AM05 predicts that SnSrHf2O6 (P4/mmm) has a volume of 14 Å³/atom.